Computed values

tetragonal ZrTiAg (P4/nmm, tetragonal); SevenNet-l3i5 (machine-learned potential); polycrystalline shear modulus in the Voigt-Reuss-Hill approximation: 30.22 GPa; E_VRH: 83.33 GPa; elastic constant C11: 130.0 GPa; elastic constant C12: 103.5 GPa; elastic constant C13: 100.5 GPa; elastic constant C33: 167.1 GPa
tetragonal ZrIr₂In (P4/mmm, tetragonal), Hf replacing Zr (Hf_Zr), on 1 of 8 sublattice sites; HSE06; substitution energy E_sub: -0.1 eV
trigonal Ir₂Rh₇ (P-31m, trigonal), Fe replacing Ir (Fe_Ir), on 1 of 6 sublattice sites; HSE06; DOS within ~0.4 eV of E_F: 0.867 states/eV per atom; spin polarization near the Fermi level: 5.70 %; total magnetization of the cell: 3.819 μ_B; max. atomic spin moment m_s: 3.747 μ_B
orthorhombic ScPtAl(001) slab (Pnma, orthorhombic), film 11.3 angstroms in thickness; optPBE-vdW; DOS within ~0.2 eV of E_F: 0.638 states/eV per atom
rhombohedral Y₃TiO₆ (R3, rhombohedral); PBEsol; volume: 13 Å³/atom
trigonal Ti₃Ta₄NbC₄ (P3m1, trigonal), neutral antisite Ti on the Ta sublattice (Ti_Ta) (site 3 of 4), 48-atom simulation cell, with respect to the elemental phases; PET-OMAD-S (machine-learned potential); E_form: -0.2 eV
monoclinic KMgAgS₂ (P2/c, monoclinic), neutral O interstitial (Oᵢ), 40-atom simulation cell, with respect to the elemental phases; MACE-MPA-0 (machine-learned potential); E_form: -1.2 eV
monoclinic InAl₄P₂As₃ (Cm, monoclinic), neutral As vacancy (V_As) (site 3 of 3), supercell of 30 atoms; TASK; max. atomic spin moment m_s: 0.104 μ_B
cubic NbW₂Mo(110) slab (Fm-3m, cubic), film 4.5 angstroms in thickness; HSE06; theoretical electronic band gap: 0.0 eV
chalcopyrite CdGeAs₂; PBEsol; polycrystalline shear modulus in the Voigt-Reuss-Hill approximation: 28.99 GPa; E_VRH: 75.23 GPa; elastic constant C11: 90.23 GPa; elastic constant C12: 48.63 GPa; elastic constant C13: 49.46 GPa; elastic constant C33: 81.86 GPa [observed: shear modulus = 28 GPa, Young's modulus = 74 GPa, C11 = 94.5 GPa (tetragonal, single crystal, 298 K), C12 = 60.5 GPa (single crystal), C13 = 59.6 GPa (single crystal), C33 = 83.4 GPa (tetragonal, single crystal, 298 K)]
Ge3As2P (C2/m); MACE-MPA-0+D3(BJ) (machine-learned potential); B_0: 51 GPa
orthorhombic CaCu₂In (Pmma, orthorhombic); PBEsol+D3(BJ); DOS within ~0.2 eV of E_F: 0.425 states/eV per atom
double perovskite La₂NiPtO₆(010) slab, film 11.3 angstroms in thickness; HSE12s; magnetization M: 0.1 μB/atom
FeCo6Ni2 (Immm); LDA (remark: doubtful: it includes the strain energy of another functional's geometry); formation enthalpy: 0.1 eV atom⁻¹
monoclinic KHfO₃ (C2/m, monoclinic), neutral O vacancy (V_O) (3-fold site), supercell of 40 atoms; r²SCAN; average outward breathing displacement of the defect's nearest neighbours: 0.011 Å; greatest distance moved by any host atom: 0.046 Å
LuAu3 (Pmmn), (100) surface, 4.9 Å film; PBEsol; work function: 4.5 eV